Computed values

Calculations on stannite Cu2HgSnTe4 (+2.25% shear deformation between [110] and [001]) with r2SCAN+D3(BJ) yield an E(ε) − E(0) of 1.303 meV/atom and a shear stress τ of 0.628 GPa.
Calculations on Br6CsI (R-3m, no. 166) with HISS+SOC yield a calculated smallest valence-to-conduction band gap at the same k-point of 1.614 eV.